crystal  space group  theory  ΔH_f [eV/atom]
AgHfNbC  No. 10  MACE-MPA-0 (machine-learned potential)  -0.4